Computed values

r2SCAN meta-GGA gives the (110) surface of Ti6ON2 [P42/mnm] a surface energy of 2.4 J/m2.

r2SCAN+rVV10 gives Heusler Ru₂TaGa(111) surface a surface energy of 3.5 J/m2.

r2SCAN+U gives a (010) slab of Cu₂VO₃(AsO₄) [Cm] a surface energy of 0.8 J/m2.

r2SCAN meta-GGA gives CdIn₂SnO₆(101̄7) surface [R3] (remark: may be polar) a surface energy of 1.2 J/m2.

r2SCAN meta-GGA predicts that the (011) surface of Sc12Cu5In [Immm] has a surface energy of 1.4 J/m2.

r2SCAN meta-GGA gives Nd₂ScSi₂(201) surface [P4/mbm] a surface energy of 1.2 J/m2.

r2SCAN meta-GGA predicts that IrGe₄(101̄2) surface [P3₁21] has a surface energy of 1.1 J/m2.

r2SCAN meta-GGA gives the (01-18) surface of Zr3TaN4 [R-3m] a surface energy of 1.5 J/m2.

r2SCAN meta-GGA gives NaCuTiS₃(101) surface [Pnma] a surface energy of 0.4 J/m2.

r2SCAN+rVV10 gives the (11-2) surface of Au(NO2)(NO3)4 [P21/c] a surface energy of 0.3 J/m2.

GGA-PBEsol gives AlB2-type ThNi₂(112̄2) surface (non-spin-polarized) a surface energy of 1.5 J/m2.

r2SCAN meta-GGA gives V₆PdGa(321) surface [Pm3̄] a surface energy of 2.4 J/m2.

r2SCAN meta-GGA predicts that Sr₄Ca₁₁MgO₁₆(103) surface [I4/mmm] has a surface energy of 0.9 J/m2.

r2SCAN meta-GGA predicts that LiNiMnO₄(101) surface [Imma] has a surface energy of 1.3 J/m2.

r2SCAN+rVV10 predicts that the (01-1) surface of Ni7PtSi8 [P-1] (no spin) has a surface energy of 2.1 J/m2.

r2SCAN meta-GGA gives Zn₂Sn₂As₃P(201̄) surface [C2] a surface energy of 0.7 J/m2.

r2SCAN meta-GGA predicts that CuGeAsS(0001) surface [R3m] has a surface energy of 0.3 J/m2.

r2SCAN meta-GGA predicts that the (100) surface of BaSrO2 [I41/amd] has a surface energy of 0.5 J/m2.

r2SCAN meta-GGA gives Sr₅La₆Nb₄O₂₄(101̄) surface [C2/c] a surface energy of 1.1 J/m2.

r2SCAN meta-GGA gives the (101) surface of Mo4FeB3 [I4/mcm] a surface energy of 3.4 J/m2.

r2SCAN meta-GGA gives Ta₄Nb₄Ru(310) surface [C2/m] a surface energy of 2.5 J/m2.

r2SCAN meta-GGA gives Zr₄BN₂(131) surface [Cmcm] a surface energy of 2.1 J/m2.

r2SCAN meta-GGA predicts that TaBeB(0001) surface [P6̄m2] has a surface energy of 4.1 J/m2.

r2SCAN meta-GGA gives Ba₂Al₂I(0001) surface [P6₃/mmc] a surface energy of 0.3 J/m2.